Relaxed structures from a DFT study of these cases:
- an N dangling bond (backed by three Ga) with S in place of the N near the interface of Al2O3 on GaN(0001)
- an N dangling bond (backed by three Ga) near the interface of Al2O3 on GaN(0001)

They can include metastable forms and reference structures, such as a clean host or a free molecule. Learned potentials proposed many of the starting structures, and made any amorphous part.

A periodic cell (Al52Ga75H3N74O79S, charge +1, net moment 1 μB), relaxed in r2SCAN:
284
Lattice="11.4785 0 0 -0.4415 11.47 0 -0.3313 -0.3754 23.6772" pbc="T T T"
N 7.85 5.506 0.048
N 0.812 10.039 0.04
N 8.686 2.471 0.113
N 2.547 4.037 0.083
N 10.933 4.837 0.129
N 6.551 0.166 0.231
N 4.75 6.276 0.17
N 6.951 8.55 0.151
N 3.907 9.361 0.185
N 1.689 7.048 0.252
N 10.035 7.847 0.296
N 9.124 10.867 0.287
Ga 5.188 1.481 0.668
Ga 2.278 2.222 0.697
Ga 7.322 3.754 0.674
Ga 2.551 10.62 0.738
Ga 10.379 3.1 0.768
Ga 4.32 4.491 0.754
Ga 1.22 5.24 0.801
Ga 9.555 6.036 0.805
Ga 6.546 6.757 0.772
Ga 3.479 7.576 0.814
Ga 0.346 8.326 0.831
Ga 5.665 9.827 0.82
Ga 10.944 11.219 0.794
Ga 8.3 0.735 0.851
Ga 8.659 9.076 0.886
N 5.19 1.443 2.666
N 2.123 2.204 2.66
N 10.493 2.981 2.709
N 7.391 3.735 2.681
N 4.307 4.494 2.72
N 1.225 5.262 2.746
N 6.527 6.79 2.737
N 2.541 10.62 2.708
N 10.953 11.364 2.728
N 8.288 0.694 2.781
N 9.607 6.021 2.759
N 3.435 7.563 2.756
N 0.353 8.324 2.771
N 8.719 9.09 2.813
N 5.648 9.856 2.762
Ga 3.439 0.93 3.339
Ga 0.354 1.697 3.32
Ga 5.639 3.216 3.335
Ga 6.509 0.184 3.368
Ga 8.719 2.486 3.371
Ga 2.549 3.979 3.36
Ga 10.94 4.756 3.387
Ga 7.837 5.502 3.364
Ga 4.762 6.275 3.361
Ga 1.674 7.041 3.395
Ga 10.057 7.805 3.394
Ga 6.954 8.569 3.408
Ga 3.871 9.355 3.369
Ga 0.801 10.105 3.399
Ga 9.175 10.883 3.397
N 6.518 0.181 5.318
N 3.423 0.934 5.299
N 0.346 1.692 5.291
N 8.74 2.47 5.326
N 5.642 3.223 5.296
N 2.538 3.981 5.318
N 10.941 4.748 5.34
N 7.847 5.516 5.316
N 4.758 6.289 5.315
N 1.663 7.04 5.344
N 10.062 7.807 5.344
N 3.866 9.355 5.322
N 0.783 10.103 5.343
N 9.185 10.881 5.344
N 6.965 8.587 5.351
Ga 5.183 1.447 5.949
Ga 4.312 4.499 5.928
Ga 11.391 -0.08 5.987
Ga 8.287 0.682 5.963
Ga 2.098 2.198 5.968
Ga 10.51 2.96 5.975
Ga 7.405 3.738 5.955
Ga 1.222 5.259 5.991
Ga 9.608 6.024 5.97
Ga 6.528 6.796 5.955
Ga 3.429 7.567 5.955
Ga 0.342 8.32 5.991
Ga 8.744 9.092 5.977
Ga 5.632 9.87 5.961
Ga 2.543 10.628 5.974
N -0.071 -0.097 7.942
N 8.295 0.665 7.913
N 5.175 1.446 7.893
N 2.096 2.195 7.928
N 10.522 2.946 7.935
N 7.417 3.735 7.902
N 4.314 4.507 7.869
N 9.609 6.017 7.917
N 6.543 6.81 7.896
N 3.426 7.57 7.9
N 0.348 8.309 7.941
N 8.767 9.087 7.924
N 5.632 9.878 7.905
N 2.533 10.625 7.92
N 1.218 5.255 7.958
Ga 8.742 2.446 8.546
Ga 5.638 3.229 8.507
Ga 2.573 3.972 8.546
Ga 4.771 6.295 8.493
Ga 6.981 8.612 8.521
Ga 3.865 9.358 8.544
Ga 6.515 0.198 8.558
Ga 3.424 0.926 8.586
Ga 0.352 1.664 8.635
Ga 10.907 4.742 8.585
Ga 7.846 5.523 8.565
Ga 1.679 7.05 8.582
Ga 10.068 7.782 8.592
Ga 0.792 10.079 8.617
Ga 9.199 10.875 8.582
N 5.634 3.252 10.427
N 4.783 6.318 10.41
N 6.99 8.665 10.446
N 6.491 0.248 10.498
N 3.401 0.923 10.535
N 8.745 2.447 10.479
N 2.603 3.972 10.502
N 7.816 5.531 10.52
N 10.071 7.749 10.54
N 3.854 9.373 10.477
N 9.222 10.883 10.523
N 0.349 1.632 10.625
N 10.877 4.74 10.553
N 1.699 7.027 10.557
N 0.803 10.015 10.575
Ga 1.225 5.214 11.01
Ga 7.394 3.718 11.054
Ga 4.378 4.555 11.074
Ga 6.511 6.868 11.079
Ga 3.489 7.587 11.092
Ga 8.773 9.109 11.1
Ga 5.632 9.924 11.068
Ga 8.281 0.668 11.183
Ga 5.147 1.52 11.17
Ga 2.125 2.211 11.212
Ga 10.477 2.927 11.152
Ga 2.538 10.61 11.213
Ga 9.536 6.019 11.286
Ga 0.339 8.236 11.263
Ga -0.509 11.27 11.308
H 8.317 0.594 12.714
O 1.103 5.032 12.835
O 6.588 7.392 12.834
O 4.792 1.938 12.938
O 7.321 3.363 12.869
O 4.784 4.782 12.907
O 3.887 7.511 12.885
O 9.079 8.964 12.92
O 5.331 10.007 12.875
O 1.837 2.457 13.042
O 10.398 3.006 13.08
O 9.037 6.132 13.133
O -0.246 10.711 13.093
O 2.555 10.833 13.085
O 0.228 7.852 13.157
Al 5.607 3.309 13.745
Al 8.145 7.676 13.671
Al 0.511 3.597 13.799
Al 5.298 8.394 13.811
Al 8.729 2.907 13.892
Al 4.038 6.068 13.915
Al 0.844 6.382 13.943
Al 4.162 10.911 13.943
Al 10.572 9.203 14.08
Al 1.136 11.135 14.312
Al 2.847 2.399 14.524
O 8.662 1.333 14.746
O -0.281 5.231 14.827
O 2.437 6.196 14.753
O 6.967 8.631 14.849
Al 9.346 5.741 14.918
O 5.546 0.48 15.007
O 4.123 3.602 14.982
O 4.252 9.432 14.97
O 5.087 6.865 15.058
O 9.65 7.632 15.096
O 3.06 0.735 15.2
O 0.43 0.78 15.186
O 6.659 2.982 15.219
O 8.98 4.024 15.184
O 0.71 9.613 15.224
O 9.444 10.253 15.216
Al 10.153 0.509 15.375
O 1.368 3.144 15.358
Al 7.034 1.179 15.592
O 7.532 5.952 15.645
Al 7.96 9.651 15.941
Al 6.504 7.327 16.126
Al 7.461 4.23 16.284
Al 4.512 0.846 16.497
Al 2.432 6.505 16.498
Al 0.634 1.988 16.642
Al -0.149 5.09 16.636
O 7.258 11.105 16.559
Al 4.338 3.971 16.713
Al 4.077 9.172 16.661
O 10.334 1.47 16.837
O 2.602 8.224 16.84
O 0.744 6.546 16.861
Al 0.974 9.075 16.881
O 9.734 5.838 16.955
Al 9.617 7.623 17.023
O 7.966 8.279 17.077
O 6.151 1.452 17.206
O 3.81 2.373 17.258
O 5.332 8.065 17.346
O 5.916 4.534 17.354
O 3.217 5.216 17.405
O 10.76 8.918 17.431
O 0.013 3.581 17.513
O 3.982 10.765 17.46
O 8.5 3.836 17.77
Al 9.556 2.474 18.028
Al 7.147 0.377 18.08
O 1.529 1.397 18.121
O 1.549 9.849 18.462
O 8.496 1.202 18.748
Al 9.048 5.376 18.693
Al 3.265 2.315 18.937
O 9.687 7.236 18.999
Al 5.068 7.684 19.057
Al 10.27 9.326 19.11
Al 1.535 -0.03 19.205
Al 5.878 4.643 19.179
O 2.126 3.682 19.349
O 5.911 10.802 19.252
O -0.634 11.042 19.316
Al 0.299 3.499 19.396
Al 2.92 5.324 19.37
O 4.64 6.018 19.411
O 1.658 6.645 19.444
O 3.744 8.82 19.424
O 8.679 10.129 19.351
Al 4.098 10.66 19.36
O 10.56 2.217 19.507
O 10.684 4.978 19.451
O 3.406 0.613 19.604
Al 1.941 8.448 19.645
Al 9.854 0.52 19.685
O 4.784 3.285 19.657
O 7.519 5.213 19.702
Al -0.209 6.681 19.819
O 6.495 8.095 19.933
Al 7.113 9.689 19.863
O 0.107 8.516 20.082
O 1.621 -0.329 21.114
O 6.7 2.097 21.339
O 0.537 3.7 21.302
O 3.041 5.146 21.3
O 3.99 10.618 21.326
O 9.232 0.623 21.385
Al 5.211 2.952 21.527
O 5.793 4.775 21.539
O 2.041 8.618 21.473
O 3.392 2.291 21.567
O 8.946 3.863 21.591
Al 7.588 5.134 21.637
O 10.772 6.34 21.561
O 7.235 9.748 21.637
Al 3.175 0.455 21.659
O 8.013 6.919 21.732
O 4.828 7.642 21.743
O 10.023 9.277 21.753
Al 0.479 9.575 21.754
Al 8.316 2.137 21.888
Al 2.226 3.655 21.86
Al 10.59 4.543 21.913
Al 6.623 8.067 21.878
Al 4.471 5.902 21.979
Al 3.662 9 22
Al 9.616 7.543 22.142
Al 8.75 10.486 22.136
H 6.251 -0.239 22.886
H 1.354 6.704 22.909
S -0.006 1.312 23.364
N 3.139 0.494 23.653
N 5.245 2.872 23.659

A periodic cell (Al52Ga75H3N74O79S, charge +2), relaxed in r2SCAN:
284
Lattice="11.4785 0 0 -0.4415 11.47 0 -0.3313 -0.3754 23.6772" pbc="T T T"
N 0.81 10.04 0.041
N 8.684 2.474 0.115
N 2.546 4.037 0.079
N 10.93 4.837 0.125
N 7.848 5.506 0.053
N 6.547 0.167 0.23
N 4.749 6.276 0.17
N 6.95 8.55 0.152
N 3.905 9.362 0.183
N 1.687 7.049 0.251
N 10.032 7.849 0.298
N 9.121 10.869 0.286
Ga 5.183 1.482 0.665
Ga 2.275 2.224 0.693
Ga 7.318 3.757 0.673
Ga 2.547 10.621 0.734
Ga 8.296 0.737 0.848
Ga 10.377 3.103 0.765
Ga 4.315 4.494 0.75
Ga 1.216 5.241 0.794
Ga 9.552 6.038 0.803
Ga 6.543 6.76 0.77
Ga 3.477 7.578 0.809
Ga 0.343 8.327 0.829
Ga 5.662 9.829 0.816
Ga 10.94 11.22 0.791
Ga 8.656 9.079 0.884
N 5.189 1.442 2.667
N 2.122 2.203 2.658
N 10.492 2.981 2.709
N 7.39 3.734 2.682
N 4.306 4.494 2.718
N 1.224 5.261 2.743
N 6.526 6.79 2.737
N 2.54 10.619 2.707
N 10.952 11.364 2.728
N 8.287 0.695 2.78
N 9.607 6.021 2.759
N 3.434 7.562 2.754
N 0.352 8.323 2.771
N 8.719 9.091 2.813
N 5.647 9.856 2.761
Ga 3.438 0.928 3.337
Ga 0.353 1.696 3.319
Ga 5.639 3.214 3.333
Ga 6.509 0.182 3.366
Ga 8.72 2.485 3.371
Ga 2.548 3.977 3.358
Ga 10.941 4.755 3.387
Ga 7.838 5.501 3.363
Ga 4.762 6.274 3.359
Ga 1.673 7.039 3.393
Ga 10.057 7.804 3.393
Ga 6.954 8.568 3.407
Ga 3.87 9.353 3.367
Ga 0.801 10.103 3.398
Ga 9.175 10.882 3.396
N 6.518 0.18 5.316
N 3.422 0.933 5.297
N 0.346 1.691 5.291
N 8.74 2.47 5.325
N 5.642 3.223 5.295
N 2.537 3.981 5.316
N 10.941 4.747 5.339
N 7.847 5.516 5.315
N 4.757 6.289 5.313
N 1.662 7.039 5.342
N 10.061 7.806 5.343
N 6.965 8.587 5.349
N 3.865 9.354 5.321
N 0.783 10.103 5.342
N 9.185 10.881 5.344
Ga 5.182 1.448 5.947
Ga 4.31 4.499 5.928
Ga 11.39 -0.08 5.987
Ga 8.286 0.683 5.963
Ga 2.097 2.199 5.968
Ga 10.509 2.961 5.976
Ga 7.404 3.739 5.955
Ga 1.221 5.259 5.992
Ga 9.608 6.024 5.971
Ga 6.527 6.796 5.955
Ga 3.428 7.567 5.954
Ga 0.341 8.321 5.992
Ga 8.743 9.093 5.978
Ga 5.63 9.871 5.961
Ga 2.541 10.629 5.974
N -0.069 -0.1 7.942
N 8.298 0.663 7.912
N 5.177 1.444 7.89
N 2.097 2.193 7.928
N 10.525 2.944 7.935
N 7.419 3.733 7.899
N 4.315 4.505 7.867
N 9.611 6.015 7.917
N 6.544 6.808 7.894
N 3.428 7.567 7.898
N 0.35 8.306 7.941
N 8.769 9.085 7.923
N 5.633 9.876 7.903
N 2.534 10.623 7.919
N 1.22 5.253 7.957
Ga 8.745 2.444 8.547
Ga 5.641 3.226 8.507
Ga 2.576 3.969 8.549
Ga 4.773 6.292 8.495
Ga 6.983 8.609 8.523
Ga 3.867 9.354 8.545
Ga 6.517 0.195 8.558
Ga 3.427 0.923 8.588
Ga 0.355 1.661 8.64
Ga 10.91 4.739 8.589
Ga 7.849 5.52 8.567
Ga 1.681 7.047 8.585
Ga 10.071 7.779 8.597
Ga 0.793 10.075 8.621
Ga 9.202 10.873 8.584
N 5.637 3.25 10.424
N 4.786 6.316 10.409
N 6.991 8.664 10.445
N 6.495 0.246 10.495
N 3.403 0.92 10.533
N 8.748 2.443 10.478
N 2.606 3.97 10.502
N 7.818 5.529 10.52
N 10.073 7.746 10.541
N 3.856 9.371 10.474
N 9.228 10.879 10.523
N 0.352 1.63 10.625
N 10.878 4.738 10.552
N 1.701 7.025 10.556
N 0.805 10.011 10.576
Ga 1.225 5.213 11.015
Ga 7.396 3.717 11.056
Ga 4.379 4.553 11.079
Ga 6.512 6.867 11.086
Ga 3.489 7.586 11.097
Ga 8.773 9.108 11.107
Ga 5.632 9.924 11.073
Ga 8.282 0.667 11.186
Ga 5.149 1.519 11.172
Ga 2.127 2.21 11.219
Ga 10.479 2.925 11.16
Ga 2.538 10.609 11.219
Ga 9.537 6.018 11.296
Ga 0.339 8.233 11.272
Ga -0.507 11.271 11.318
H 8.327 0.573 12.716
O 1.105 5.033 12.836
O 6.592 7.395 12.835
O 4.793 1.938 12.933
O 7.324 3.356 12.866
O 4.793 4.783 12.905
O 3.893 7.51 12.884
O 9.082 8.961 12.922
O 5.329 10.011 12.875
O 1.838 2.458 13.043
O 10.399 3.007 13.08
O 9.039 6.13 13.135
O -0.243 10.71 13.095
O 2.554 10.828 13.083
O 0.231 7.849 13.157
Al 5.609 3.306 13.748
Al 8.148 7.675 13.68
Al 0.511 3.6 13.805
Al 5.301 8.398 13.817
Al 8.729 2.909 13.897
Al 4.045 6.068 13.917
Al 0.85 6.382 13.949
Al 4.157 10.916 13.949
Al 10.574 9.2 14.091
Al 1.139 11.13 14.32
Al 2.846 2.396 14.527
O 8.665 1.329 14.74
O -0.276 5.227 14.829
O 2.445 6.193 14.751
O 6.968 8.635 14.85
Al 9.351 5.74 14.924
O 5.551 0.484 15.004
O 4.125 3.6 14.977
O 4.254 9.436 14.971
O 5.09 6.869 15.058
O 9.65 7.632 15.095
O 3.068 0.727 15.192
O 0.435 0.775 15.195
O 6.667 2.983 15.215
O 8.982 4.025 15.186
O 0.708 9.603 15.222
O 9.445 10.255 15.217
Al 10.156 0.511 15.38
O 1.371 3.141 15.358
Al 7.038 1.179 15.592
O 7.537 5.956 15.643
Al 7.96 9.655 15.943
Al 6.507 7.33 16.129
Al 7.461 4.234 16.282
Al 4.517 0.848 16.497
Al 2.44 6.51 16.495
Al 0.634 1.996 16.647
Al -0.139 5.103 16.639
O 7.261 11.109 16.56
Al 4.334 3.972 16.71
Al 4.081 9.177 16.662
O 10.332 1.489 16.832
O 0.746 6.573 16.838
O 2.612 8.226 16.842
Al 0.972 9.054 16.88
O 9.74 5.84 16.956
Al 9.614 7.624 17.027
O 7.965 8.282 17.079
O 6.152 1.457 17.204
O 3.807 2.372 17.251
O 5.912 4.538 17.345
O 5.333 8.068 17.348
O 3.21 5.214 17.405
O 10.755 8.919 17.431
O 0.031 3.597 17.518
O 3.984 10.768 17.462
O 8.496 3.841 17.77
Al 9.544 2.476 18.032
Al 7.143 0.379 18.081
O 1.532 1.403 18.125
O 1.545 9.844 18.46
Al 9.046 5.378 18.694
O 8.492 1.202 18.751
Al 3.252 2.311 18.926
O 9.683 7.233 19
Al 5.067 7.685 19.057
Al 10.271 9.334 19.107
Al 1.536 -0.033 19.201
Al 5.875 4.644 19.168
O 5.91 10.802 19.253
O -0.634 11.048 19.312
Al 0.298 3.5 19.395
O 2.127 3.681 19.362
Al 2.916 5.326 19.368
O 4.637 6.019 19.412
O 1.65 6.645 19.438
O 3.744 8.82 19.432
O 8.681 10.131 19.362
Al 4.099 10.661 19.36
O 10.556 2.221 19.503
O 10.676 4.976 19.466
O 3.405 0.613 19.605
Al 1.938 8.448 19.644
Al 9.854 0.523 19.686
O 4.783 3.285 19.65
O 7.512 5.215 19.7
Al -0.215 6.684 19.823
O 6.494 8.095 19.935
Al 7.111 9.69 19.863
O 0.101 8.519 20.084
O 1.618 -0.33 21.114
O 6.693 2.091 21.346
O 0.532 3.695 21.305
O 3.036 5.152 21.301
O 3.991 10.621 21.329
O 9.233 0.628 21.389
Al 5.205 2.953 21.51
O 5.79 4.772 21.544
O 2.037 8.616 21.474
Al 3.174 0.455 21.649
O 3.394 2.292 21.57
O 8.938 3.864 21.592
Al 7.582 5.135 21.625
O 10.772 6.345 21.567
O 7.23 9.749 21.639
O 8.01 6.918 21.735
O 4.828 7.642 21.747
Al 0.476 9.574 21.748
Al 2.225 3.656 21.846
O 10.021 9.279 21.761
Al 8.312 2.138 21.883
Al 10.585 4.545 21.899
Al 6.621 8.067 21.873
Al 4.47 5.902 21.973
Al 3.66 9 21.991
Al 9.612 7.545 22.14
Al 8.746 10.487 22.131
H 6.246 -0.237 22.885
H 1.352 6.707 22.907
S -0.008 1.312 23.362
N 3.135 0.494 23.653
N 5.244 2.872 23.664

A periodic cell (Al52Ga75H3N74O79S), relaxed in r2SCAN:
284
Lattice="11.4785 0 0 -0.4415 11.47 0 -0.3313 -0.3754 23.6772" pbc="T T T"
N 7.852 5.506 0.047
N 0.814 10.038 0.04
N 8.689 2.47 0.115
N 2.549 4.037 0.089
N 10.937 4.836 0.135
N 6.554 0.166 0.233
N 4.751 6.276 0.172
N 6.953 8.55 0.151
N 3.909 9.361 0.19
N 1.691 7.047 0.256
N 10.038 7.847 0.295
N 9.127 10.866 0.289
Ga 5.191 1.481 0.676
Ga 2.281 2.221 0.706
Ga 7.326 3.753 0.681
Ga 2.553 10.62 0.747
Ga 10.381 3.098 0.777
Ga 4.323 4.491 0.762
Ga 1.222 5.24 0.812
Ga 9.557 6.035 0.813
Ga 6.549 6.756 0.778
Ga 3.482 7.575 0.823
Ga 0.348 8.325 0.838
Ga 5.669 9.827 0.829
Ga 10.946 11.218 0.801
Ga 8.303 0.734 0.859
Ga 8.662 9.075 0.893
N 5.192 1.444 2.669
N 2.124 2.205 2.664
N 10.493 2.981 2.714
N 7.392 3.735 2.683
N 4.309 4.495 2.724
N 6.528 6.791 2.739
N 2.542 10.622 2.711
N 10.953 11.365 2.731
N 8.29 0.695 2.784
N 1.226 5.263 2.752
N 9.607 6.021 2.762
N 3.436 7.564 2.76
N 0.353 8.325 2.774
N 8.72 9.091 2.815
N 5.649 9.857 2.766
Ga 3.44 0.933 3.346
Ga 0.354 1.698 3.327
Ga 5.639 3.218 3.342
Ga 6.509 0.186 3.374
Ga 8.718 2.488 3.378
Ga 2.55 3.982 3.367
Ga 10.939 4.758 3.394
Ga 7.836 5.503 3.37
Ga 4.762 6.278 3.368
Ga 1.674 7.043 3.402
Ga 10.056 7.806 3.401
Ga 6.953 8.57 3.415
Ga 3.871 9.357 3.377
Ga 0.801 10.107 3.406
Ga 9.175 10.883 3.404
N 6.518 0.181 5.322
N 3.425 0.935 5.303
N 0.347 1.692 5.295
N 8.739 2.47 5.331
N 5.643 3.224 5.301
N 2.539 3.982 5.323
N 10.941 4.748 5.345
N 7.847 5.516 5.321
N 4.758 6.29 5.319
N 1.664 7.04 5.348
N 10.062 7.807 5.348
N 3.867 9.356 5.327
N 0.784 10.104 5.347
N 9.185 10.881 5.349
N 6.966 8.588 5.356
Ga 4.315 4.498 5.933
Ga 11.392 -0.082 5.99
Ga 8.288 0.681 5.968
Ga 5.186 1.447 5.954
Ga 2.101 2.198 5.971
Ga 10.511 2.959 5.978
Ga 7.406 3.737 5.96
Ga 1.224 5.259 5.993
Ga 9.609 6.023 5.973
Ga 6.53 6.795 5.959
Ga 3.432 7.567 5.959
Ga 0.344 8.32 5.994
Ga 8.745 9.091 5.981
Ga 5.634 9.869 5.966
Ga 2.545 10.628 5.978
N -0.074 -0.096 7.946
N 8.293 0.668 7.918
N 5.174 1.449 7.899
N 2.095 2.197 7.932
N 10.52 2.948 7.939
N 7.415 3.737 7.908
N 4.313 4.509 7.875
N 9.607 6.019 7.921
N 6.541 6.812 7.901
N 3.426 7.572 7.905
N 0.347 8.311 7.945
N 8.765 9.089 7.929
N 5.631 9.881 7.911
N 2.533 10.627 7.925
N 1.217 5.258 7.962
Ga 8.739 2.45 8.545
Ga 5.634 3.232 8.51
Ga 2.571 3.975 8.545
Ga 4.768 6.299 8.493
Ga 6.978 8.616 8.521
Ga 3.863 9.362 8.544
Ga 6.511 0.202 8.561
Ga 3.422 0.93 8.585
Ga 0.349 1.667 8.631
Ga 10.904 4.745 8.582
Ga 7.843 5.526 8.564
Ga 1.677 7.054 8.58
Ga 10.066 7.786 8.59
Ga 0.79 10.083 8.614
Ga 9.195 10.879 8.581
N 5.632 3.253 10.435
N 4.78 6.321 10.414
N 6.487 0.251 10.508
N 3.399 0.925 10.54
N 8.742 2.451 10.482
N 2.601 3.974 10.505
N 7.815 5.532 10.524
N 10.07 7.752 10.542
N 6.989 8.666 10.451
N 3.853 9.375 10.482
N 9.218 10.887 10.526
N 0.346 1.635 10.627
N 10.876 4.742 10.556
N 1.697 7.028 10.562
N 0.801 10.019 10.577
Ga 1.225 5.215 11.006
Ga 10.476 2.927 11.146
Ga 7.393 3.718 11.053
Ga 4.377 4.557 11.071
Ga 6.51 6.868 11.073
Ga 3.489 7.587 11.089
Ga 8.774 9.11 11.094
Ga 5.633 9.923 11.064
Ga 8.28 0.668 11.181
Ga 5.144 1.522 11.174
Ga 2.123 2.212 11.205
Ga 2.538 10.611 11.207
Ga 9.536 6.019 11.278
Ga 0.339 8.237 11.255
Ga -0.51 11.27 11.3
H 8.314 0.612 12.715
O 1.104 5.03 12.837
O 6.583 7.387 12.835
O 4.782 1.945 12.948
O 7.319 3.368 12.876
O 4.778 4.784 12.911
O 3.88 7.511 12.89
O 9.075 8.966 12.922
O 5.334 10.001 12.878
O 1.837 2.455 13.042
O 10.399 3.005 13.083
O 9.035 6.134 13.136
O -0.248 10.709 13.094
O 2.557 10.836 13.089
O 0.226 7.855 13.162
Al 5.606 3.315 13.744
Al 8.141 7.675 13.663
Al 0.514 3.591 13.794
Al 5.295 8.388 13.807
Al 8.732 2.906 13.887
Al 4.03 6.068 13.918
Al 0.84 6.381 13.938
Al 4.165 10.902 13.941
Al 10.57 9.202 14.072
Al 1.135 11.139 14.303
Al 2.855 2.401 14.517
O 8.66 1.336 14.755
O -0.285 5.234 14.829
O 2.429 6.2 14.76
Al 9.343 5.741 14.916
O 6.966 8.626 14.851
O 5.542 0.474 15.008
O 4.121 3.609 14.989
O 4.25 9.426 14.973
O 5.083 6.861 15.061
O 9.652 7.63 15.101
O 3.055 0.744 15.211
O 0.426 0.785 15.174
O 6.652 2.982 15.226
O 8.978 4.022 15.184
O 0.714 9.625 15.229
O 9.445 10.249 15.217
Al 10.152 0.505 15.371
O 1.369 3.146 15.36
Al 7.029 1.178 15.592
O 7.529 5.946 15.649
Al 7.96 9.646 15.94
Al 6.502 7.323 16.124
Al 7.462 4.226 16.288
Al 4.507 0.844 16.497
Al 2.422 6.497 16.507
Al 0.636 1.977 16.636
Al -0.159 5.074 16.636
O 7.256 11.099 16.557
Al 4.344 3.97 16.719
Al 4.072 9.165 16.663
O 10.339 1.446 16.843
O 2.591 8.221 16.843
O 0.745 6.512 16.895
Al 0.978 9.099 16.886
O 9.728 5.835 16.957
Al 9.621 7.621 17.023
O 7.968 8.276 17.079
O 6.15 1.445 17.208
O 3.815 2.373 17.267
O 5.33 8.061 17.347
O 5.921 4.53 17.364
O 3.227 5.217 17.41
O 10.767 8.915 17.434
O -0.011 3.561 17.511
O 3.979 10.76 17.46
O 8.505 3.828 17.771
Al 9.573 2.473 18.024
Al 7.152 0.375 18.079
O 1.527 1.39 18.116
O 1.553 9.855 18.469
O 8.501 1.202 18.744
Al 9.05 5.372 18.693
Al 3.276 2.318 18.947
O 9.692 7.238 19
Al 5.07 7.682 19.06
Al 10.27 9.318 19.116
Al 1.536 -0.027 19.212
Al 5.883 4.643 19.192
O 2.125 3.681 19.339
O 8.678 10.126 19.343
O 5.912 10.801 19.252
O -0.633 11.036 19.323
Al 0.301 3.497 19.399
O 10.692 4.978 19.439
Al 2.925 5.32 19.374
O 4.644 6.018 19.415
O 3.746 8.819 19.42
Al 4.098 10.66 19.361
O 10.565 2.212 19.513
O 1.668 6.644 19.455
O 3.409 0.614 19.604
Al 1.945 8.448 19.65
Al 9.854 0.517 19.685
O 4.785 3.286 19.664
O 7.526 5.212 19.705
Al -0.203 6.677 19.816
O 6.498 8.094 19.933
Al 7.114 9.688 19.865
O 0.113 8.512 20.082
O 1.623 -0.327 21.117
O 6.706 2.103 21.336
O 0.541 3.705 21.302
O 3.048 5.139 21.301
O 3.991 10.617 21.325
O 9.231 0.62 21.385
Al 5.215 2.953 21.544
O 5.798 4.778 21.536
O 2.045 8.622 21.474
O 3.39 2.29 21.565
O 8.954 3.862 21.592
Al 7.594 5.134 21.649
O 10.772 6.336 21.557
O 7.237 9.748 21.636
Al 3.176 0.454 21.67
O 8.016 6.921 21.73
O 4.829 7.643 21.741
O 10.024 9.275 21.747
Al 0.483 9.576 21.761
Al 8.32 2.136 21.895
Al 2.227 3.655 21.874
Al 10.595 4.541 21.927
Al 6.626 8.067 21.886
Al 4.474 5.902 21.986
Al 3.665 9.001 22.01
Al 9.62 7.54 22.145
Al 8.752 10.485 22.142
H 6.255 -0.239 22.889
H 1.356 6.702 22.912
S -0.003 1.312 23.368
N 3.142 0.494 23.655
N 5.247 2.873 23.657
